First-principles data

Calculations on cubic SrAgH₃ (space group Pm3̄m) with r2SCAN yield a density of 5.27 g cm⁻³, a formation energy with respect to competing phases of 111 meV atom⁻¹, a cohesive energy of the solid of 2.62 eV atom⁻¹ and a density of states at the Fermi energy of 0.04 per eV per atom.